Q: What does PBE+D3(BJ) give for w-BN [P63mc] (+2% biaxial strain in the (0001) plane)?
A: The energy relative to the unstrained cell is 14.94 meV/atom and the mean in-plane stress, positive in tension is 19.45 GPa.